Computed values

We ran hybrid DFT (HSE06) on ZnCu2Sc3 in P4/mmm and found that its volume is 17.9 Å³ per atom.

We ran DFT (r2SCAN) on Mo2VTiN4 in P3m1 and found that its volume is 9.6 Å³ per atom.